- Sc-Ir-Ga compound Sc6Ir7Ga16 (space group Fm-3m): r2SCAN volume per atom 16 A^3/atom